First-principles data

Calculations on HfTiSi4 (space group Amm2) (-1% uniaxial strain along [001]) with GGA-PBEsol yield a lattice constant a of 3.604 Å, a lattice constant b of 3.594 Å, a lattice constant c of 13.74 Å, a density of 6.321 g/cm³, a mean distance to the nearest neighbour of 2.523 Å and a shortest distance from Ti to its first shell of neighbours of 2.594 Å.
With GGA-PBE, we obtain for Ta2CrCo5B2 (space group P4/mbm) a lattice constant a of 8.475 Å and a lattice constant c of 3.059 Å.
With GGA-PBEsol, we obtain for InScSi$_{2}$O$_{7}$ (space group C2) a lattice constant a of 6.572 Å, a lattice constant b of 8.582 Å, a lattice constant c of 4.727 Å, a density of 4.187 g/cm³, a mean distance to the nearest neighbour of 1.726 Å and a β of the conventional cell of 102.7 °.
Calculations on a freestanding sheet of ordered Sb$_{2}$S$_{1.5}$Se$_{0.5}$Te (-1.2% uniaxial strain in its plane, at right angles to a shortest lattice vector) with GGA-PBEsol yield a lattice constant a of 4.028 Å, a lattice constant b of 6.857 Å, a mean distance to the nearest neighbour of 2.760 Å, a height between the outermost atoms of 6.974 Å, a shortest distance from S to its first shell of neighbours of 2.646 Å and a longest distance from S to its first shell of neighbours of 2.999 Å.
Calculations on ordered Ba$_{0.5}$Sr$_{0.5}$ZrO$_{3}$ (space group Cmcm) with r²SCAN yield a lattice constant a of 8.303 Å, a lattice constant b of 8.366 Å, a lattice constant c of 8.310 Å, a density of 5.793 g/cm³ and a mean distance to the nearest neighbour of 2.225 Å.
With LDA, we obtain for Mg2AuAg (space group Fm-3m) (-3% biaxial strain in the (111) plane) a lattice constant a of 6.357 Å, a density of 9.154 g/cm³, a mean distance to the nearest neighbour of 2.720 Å, a shortest distance from Mg to its first shell of neighbours of 2.720 Å, a longest distance from Mg to its first shell of neighbours of 2.849 Å and a strain normal to the (111) plane of 2.115 %.
Calculations on Mn4Se3Te (space group Pmm2) (-2.4% uniaxial strain along [100]) with GGA-PBE yield a lattice constant a of 3.764 Å, a lattice constant b of 6.272 Å, a lattice constant c of 6.737 Å, a density of 6.100 g/cm³, a mean distance to the nearest neighbour of 2.667 Å and a shortest distance from Mn to its first shell of neighbours of 2.632 Å.
Calculations on ordered PbHf$_{0.5}$Zr$_{0.5}$O$_{3}$ (space group P4/mmm) (at 9 GPa) with GGA-PBEsol yield a lattice constant a of 4.061 Å, a lattice constant c of 8.125 Å, a density of 9.665 g/cm³, a mean distance to the nearest neighbour of 2.194 Å, a shortest distance from Pb to its first shell of neighbours of 2.866 Å and a longest distance from Pb to its first shell of neighbours of 2.879 Å.
Calculations on Nb$_{3}$HfSi$_{4}$ (space group Pmmm) (at 4 GPa) with GGA-PBEsol yield a lattice constant a of 3.571 Å, a lattice constant b of 4.589 Å, a lattice constant c of 7.533 Å, a density of 7.663 g/cm³, a mean distance to the nearest neighbour of 2.586 Å and a shortest distance from Si to its first shell of neighbours of 2.570 Å.
Calculations on Na3Cr3GeO8 (space group P2/m) (+2% uniaxial strain along [010]) with GGA-PBEsol yield a lattice constant a of 4.989 Å, a lattice constant b of 6.010 Å, a lattice constant c of 5.683 Å, a density of 4.364 g/cm³, a mean distance to the nearest neighbour of 2.035 Å and a shortest distance from Cr to its first shell of neighbours of 1.992 Å.
Calculations on Sn3Si5 (space group P-43m) with GGA-PBEsol yield a lattice constant a of 5.849 Å, a density of 4.122 g/cm³, a mean distance to the nearest neighbour of 2.468 Å, a shortest distance from Si to its first shell of neighbours of 2.400 Å and a longest distance from Si to its first shell of neighbours of 2.580 Å.
Calculations on a freestanding sheet of ZnSn$_{3}$O$_{4}$ with GGA-PBEsol yield a lattice constant a of 4.010 Å, a lattice constant b of 7.277 Å, a mean distance to the nearest neighbour of 2.086 Å, a height between the outermost atoms of 2.391 Å, a shortest distance from Sn to its first shell of neighbours of 2.192 Å and a longest distance from Sn to its first shell of neighbours of 2.265 Å.
Calculations on ordered Mg$_{0.5}$Zn$_{0.5}$SnO$_{2}$ (space group P4/nmm) with PBE+D3(BJ) yield a lattice constant a of 3.880 Å, a lattice constant c of 15.60 Å, a density of 5.532 g/cm³, a mean distance to the nearest neighbour of 2.068 Å, a shortest distance from O to its first shell of neighbours of 1.999 Å and a longest distance from O to its first shell of neighbours of 2.253 Å.
Calculations on Ni$_{6}$Ca$_{2}$P$_{5}$ (space group I4/mmm) with GGA-PBE yield a lattice constant a of 3.869 Å and a lattice constant c of 23.80 Å.
Calculations on BaMnAu2 (space group P4/mmm) (-1% biaxial strain in the (110) plane) with GGA-PBEsol yield a lattice constant a of 3.428 Å, a lattice constant c of 7.412 Å, a density of 11.18 g/cm³, a mean distance to the nearest neighbour of 2.915 Å, a shortest distance from Au to its first shell of neighbours of 2.775 Å and a longest distance from Au to its first shell of neighbours of 2.814 Å.
With GGA-PBEsol, we obtain for VLiOS (space group P3m1) a lattice constant a of 2.928 Å, a lattice constant c of 5.930 Å, a density of 3.995 g/cm³ and a mean distance to the nearest neighbour of 2.138 Å.